Simulation summary

formula & symmetry & functional & result \\
\hline
tetragonal Li$_4$NH & No. 88 & r2SCAN & m$_e$* (DOS) 0.52 mₑ; CB effective density of states at 300 K 9.4e+18 cm⁻³; energy separation to the next conduction band 1.79 eV; hole effective mass m$_h$* 3.1 mₑ; hole DOS effective mass 10 mₑ; N$_V$ (300 K) 8.2e+20 cm⁻³ \\
orthorhombic NiAgLiF$_4$ & No. 74 & r2SCAN+U & m$_e$* (DOS) 0.62 mₑ; CB effective density of states at 300 K 1.2e+19 cm⁻³; gap to the next-higher conduction band in the same spin channel 1.13 eV; hole effective mass m$_h$* 21 mₑ; hole DOS effective mass 21 mₑ; N$_V$ (300 K) 2.4e+21 cm⁻³ \\